Calculated properties

Task: estimate the AM05 result for Al4NP2Sb in P3m1.
Answer: electronic density of states near the Fermi level (within about 0.2 eV) 0.110 states/eV per atom

Q: What does r²SCAN+D3(BJ) give for C2H12F6N6Ti in C2/m, no. 12 (+2.4% equibiaxial strain in (001)) (remark: doubtful)?
A: The harmonic mean of the directional hole effective masses is 2.325 m_0.

Task: estimate the SevenNet-l3i5 (machine-learned potential) result for Hf3C2Sb in P6_3/mmc, no. 194 (-1.5% equibiaxial strain in (0001)).
Answer: volume 16 Å^3/atom

Task: estimate the r2SCAN meta-GGA result for RhLiZnGa in Pm, no. 6 (+2.25% [001] uniaxial strain).
Answer: volume 14 Å^3/atom

Task: estimate the vdW-DF2 result for TaW2S6 in Cm (remark: doubtful: the average over energy may be far from the value at the Fermi level itself, and can even change the other way).
Answer: electronic density of states near the Fermi level (within about 0.2 eV) 0.310 states/eV per atom

Q: What does PBEsol+D3(BJ) give for Si2C3 in C2/m, no. 12 (-1% [100] uniaxial strain)?
A: The volume is 10 Å^3/atom.

Task: estimate the PBE0 result for Pb4GeS2Se3 in R-3m, no. 166 (in the Pb4SnS2Se3 lattice).
Answer: calculated direct band gap 1.395 eV

Q: What does r2SCAN meta-GGA give for Zr2TaNbGe2 in Immm (+2.4% biaxial strain in the (001) plane)?
A: The volume is 19 Å^3/atom.

Q: What does DFT-LDA give for HfZrVS6 in P312, no. 149 (remark: doubtful: it includes the strain energy of another functional's geometry)?
A: The formation enthalpy is -1.4 eV atom⁻¹.

Task: estimate the PET-OMat-S (machine-learned potential) result for TiCo6Al6 in Immm, no. 71.
Answer: lowest optical phonon frequency at Γ (imaginary shown as negative) 64.92 1/cm

Q: What does GGA-PBEsol give for SrZrTeO6 in P312, no. 149?
A: The formation enthalpy is -2.4 eV atom⁻¹.

Q: What does GGA-PBEsol give for Co5NiCu in I4mm, no. 107?
A: The net spin moment is 1.2 Bohr magnetons per atom.

Task: estimate the LDA (VWN) result for NaHgBr3 in Pm-3m, no. 221.
Answer: electronic density of states near the Fermi level (within about 0.2 eV) 0.183 states/eV per atom

Q: What does SevenNet-l3i5 (machine-learned potential) give for K2GeI6 in I4/m, no. 87 (remark: doubtful: the cell is unstable against strain in DFT)?
A: The Hill shear modulus is 2.37 GPa, the E_Hill is 6.49 GPa, the elastic constant C11 is 10.95 GPa, the elastic constant C12 is 5.42 GPa, the elastic constant C13 is 7.46 GPa and the elastic constant C33 is 15.37 GPa.

Task: estimate the r2SCAN meta-GGA result for TaCo5Al4 in P4/mmm, no. 123 (pressure: 6 GPa).
Answer: volume 11 Å^3/atom

Task: estimate the optPBE-vdW result for Hf4Nb4Mo in I4/mmm, no. 139 (-1.2% [100] uniaxial strain).
Answer: electronic density of states near the Fermi level (within about 0.2 eV) 1.498 states/eV per atom